Calculated properties

We ran DFT-HSE06 on Ge4 Mo1 V1 [Cmmm] and found that its density of states within about 0.2 eV of the Fermi level is 0.322 states/eV per atom.

We ran rVV10 on Ag1 F1 [I4/mmm] (in the HgF lattice) and found that its density of states within about 0.2 eV of the Fermi level is 0.825 states/eV per atom and its mean Fermi velocity is 1.182 10⁵ m/s.

When Hf2 O1 Sn2 [P-3m1] is calculated with HISS, the density of states within about 0.2 eV of the Fermi level is 0.399 states/eV per atom.

When Ga2 Rh1 V5 [P-4m2] is calculated with HISS, the density of states within about 0.2 eV of the Fermi level is 0.179 states/eV per atom.

We ran DFT-HSE06 on Hf2 N3 Nb2 [I4/mmm] and found that its density of states within about 0.2 eV of the Fermi level is 0.359 states/eV per atom.

We ran PBEsol+SOC on Cr1 Fe3 Zr2 [R-3m] (remark: not the ground state) and found that its density of states within about 0.2 eV of the Fermi level is 1.212 states/eV per atom and its largest orbital moment on one atom, in size is 0.047 μB.

When Ti2NiAg [P4/mmm] is calculated with AM05, the density of states within about 0.2 eV of the Fermi level is 1.250 states/eV per atom and the mean Fermi velocity is 2.812 10⁵ m/s.

When Zr3N2 [R-3m] (-1.2% uniaxial strain along [1-100]) is calculated with OFR2, the density of states within about 0.2 eV of the Fermi level is 0.455 states/eV per atom.

We ran DFT-HSE06 on Ca1 P1 Rh1 [I41md] and found that its density of states within about 0.2 eV of the Fermi level is 0.367 states/eV per atom.

When Ag1 Pd2 Pt1 [P4/mmm] (in the MgPtPd2 lattice) is calculated with SCAN (remark: doubtful), the density of states within about 0.2 eV of the Fermi level is 0.983 states/eV per atom and the mean Fermi velocity is 3.488 10⁵ m/s.

We ran PBEsol+SOC on Ag1 Au2 Cu1 In1 [P3m1] and found that its density of states within about 0.2 eV of the Fermi level is 0.302 states/eV per atom.

When SrScAs [P4/nmm] is calculated with DFT-PBEsol, the density of states within about 0.2 eV of the Fermi level is 0.844 states/eV per atom, the shear modulus (Hill average) is 21.71 GPa, the Young's modulus (Hill average) is 49.61 GPa, the elastic constant C11 is 87.16 GPa, the elastic constant C12 is 16.01 GPa and the elastic constant C13 is 10.62 GPa.

When Mg2 Nb1 Pd3 [P4/mmm] is calculated with vdW-DF, the density of states within about 0.2 eV of the Fermi level is 0.435 states/eV per atom.

We ran DFT-PBEsol on Hf1 Mg1 Pt4 Zn2 [P4/mmm] (in the MgHfRh4Zn2 lattice) and found that its density of states within about 0.2 eV of the Fermi level is 0.507 states/eV per atom.

We ran DFT-PBEsol on CrIr5 [Cmmm] (remark: doubtful: two programs disagree under PBEsol) and found that its density of states within about 0.2 eV of the Fermi level is 0.777 states/eV per atom and its largest spin moment on one atom is 1.150 μB.

When MgSc2Au [Fm-3m] is calculated with DFT-r2SCAN, the density of states within about 0.2 eV of the Fermi level is 0.632 states/eV per atom, the mean Fermi velocity is 3.992 10⁵ m/s, the Drude plasma energy (mean over directions) is 3.828 eV and the resistivity times mean free path, ρλ (mean over directions) is 12.86 10⁻¹⁶ Ω m².

When Ca2 In4 Ni1 Pd1 [Amm2] is calculated with DFT-r2SCAN, the density of states within about 0.2 eV of the Fermi level is 0.394 states/eV per atom.

When Ni1 Pd2 Si6 [P-3m1] is calculated with DFT-r2SCAN, the density of states within about 0.2 eV of the Fermi level is 0.308 states/eV per atom.

When Ga1 In1 Ti2 [P4/mmm] is calculated with MS1, the density of states within about 0.2 eV of the Fermi level is 0.617 states/eV per atom and the mean Fermi velocity is 3.776 10⁵ m/s.

We ran DFT-PBEsol on Al1 Cu1 Fe1 Mo1 [P4mm] and found that its density of states within about 0.2 eV of the Fermi level is 0.651 states/eV per atom and its mean Fermi velocity is 3.124 10⁵ m/s.

We ran rev-vdW-DF2 on Hf2 Ru1 [P-3m1] and found that its density of states within about 0.2 eV of the Fermi level is 1.214 states/eV per atom.

When Ge3 Pt2 Ti1 [Pm] (in the HfPt2Ge3 lattice) is calculated with r2SCAN+SOC, the density of states within about 0.2 eV of the Fermi level is 0.666 states/eV per atom.

We ran r2SCAN+rVV10 on In2AlP2Sb [P-3m1] and found that its density of states within about 0.2 eV of the Fermi level is 0.345 states/eV per atom.

We ran HSE12 on C38-type MnGeAl and found that its density of states within about 0.2 eV of the Fermi level is 0.445 states/eV per atom.